DFT results

DFT-LDA gives a Cd atom occupying a Cr lattice site in CrH6Na3 (space group R-3) (1 in 7) a total spin magnetic moment of the cell of 17 μ_B and a maximum local spin moment of 2.808 μ_B.
HSE06 hybrid DFT gives a neutral Al vacancy (site 3 of 4) in Al4AsGa4Sb7 (space group P1) (32-atom cell, from the pure elements) (remark: doubtful: it includes the strain energy of another functional's geometry) an energy of formation of 3.25 eV.
vdW-DF2 gives neutral antisite I on the Br sublattice in a sheet of AcBrFI (36-atom cell) (remark: doubtful) a CBM depth below vacuum of 3.32 eV.
DFT (PBEsol) gives Ag3Au2La4 (space group P-3m1) a ΔE_f of -0.44 eV atom⁻¹.
EV93 predicts that the (010) La6S2SeTe3 surface (space group C2/m) (12.9 Å film) has a calculated band gap E_g of 0.00 eV.
TASK predicts that a two-dimensional crystal of GaInSeTe (space group P3m1) (1 layer) (remark: doubtful) has an ionization potential (IP) of 5.46 eV.
PET-MAD-S 1.6 (machine-learned potential) predicts that MoPd5 (space group Cmmm) has a volume of 14.9 Å^3/atom.
HSE06+SOC predicts that neutral antisite Al on the As sublattice (site 2 of 2) in ordered AlP0.25As0.75 (space group I-42m) (64-atom cell) has a calculated widest DOS gap near the Fermi level E_F of 0.354 eV, a total spin magnetic moment of the cell of 1.998 μ_B, a maximum local spin moment of 0.165 μ_B and a largest absolute orbital contribution to an atom's magnetic moment of 0.079 μ_B.
PBEsol+DMFT gives the (010) Mo6Nb2Ti surface (space group P-1) (13.3 Å film) a maximum PM-phase persistent d-shell moment of 0.139 μ_B, a max. instantaneous d moment of 1.807 μ_B and a mass enhancement factor of 1.124.
MACE-MPA-0 (machine-learned potential) gives a neutral Si vacancy in Ga2Ni5Si (space group I4/mmm) (32-atom cell, from the pure elements) an energy of formation of 2.91 eV.
DFT (PBEsol) gives a neutral Na vacancy in NaBiTi2O6 (space group R3) (40-atom cell) (remark: doubtful) a total spin magnetic moment of the cell of 0.999 μ_B.
mBEEF predicts that a sheet of Nb3Se2 (remark: doubtful) has a density of electronic states g(E) within roughly 0.4 eV on either side of the Fermi level of 0.412 states/eV per atom.
DFT (PBEsol) predicts that In8S2SeTe (space group Cm) has a ΔE_f of -0.26 eV atom⁻¹.
PBEsol+SOC gives C15b MgNi4Pr a density of electronic states g(E) within roughly 0.4 eV on either side of the Fermi level of 1.709 states/eV per atom, a maximum local spin moment of 1.579 μ_B and a largest absolute orbital contribution to an atom's magnetic moment of 1.403 μ_B.
PBEsol+D3(BJ) predicts that Cu2B2S2TeSe (space group C2) (remark: doubtful: it includes the strain energy of another functional's geometry) has a ΔE_f of -0.16 eV atom⁻¹.
PET-OMat-S (machine-learned potential) gives Ni2Si3W (space group Pmc21) a K_0 of 181 GPa.
vdW-DF-cx gives La2P2Y (space group P4/mbm) (remark: doubtful: it includes the strain energy of another functional's geometry) a ΔE_f of -1.31 eV atom⁻¹.
r2SCAN-L gives an Y atom occupying a Zr lattice site in In5IrZr (space group P4/mmm) (1 in 4) a density of electronic states g(E) within roughly 0.4 eV on either side of the Fermi level of 0.408 states/eV per atom.
DFT (PBEsol) gives Ni3W4 (space group Cm) a ΔE_f of 0.20 eV atom⁻¹.
optB88-vdW predicts that VNi14Ge (space group P4/mmm) has a density of electronic states g(E) within roughly 0.4 eV on either side of the Fermi level of 1.429 states/eV per atom, a degree of spin polarisation around E_F of -29.73 % and a maximum local spin moment of 0.521 μ_B.
MS-B86bl predicts that neutral antisite Co on the Ni sublattice (site 1 of 4) in Al7Co3Ni4 (space group Pm) (28-atom cell, from the pure elements) (remark: doubtful: it includes the strain energy of another functional's geometry) has an energy of formation of -0.22 eV.
DFT (PBEsol) predicts that the (100) Ge2Nb2Ni surface (space group C2/m) (17.1 Å film) has an electron work function of 4.26 eV.
DFT (PBEsol) gives a Pb atom occupying an In lattice site (site 2 of 3) in ordered Sc0.625In0.375N (space group P4mm) (8.33% Pb) a calculated highest occupied to lowest unoccupied eigenvalue gap of 0.000 eV.
EAM (force field) predicts that CoAg3Cu2 (space group C2/m) has a K_0 of 122 GPa.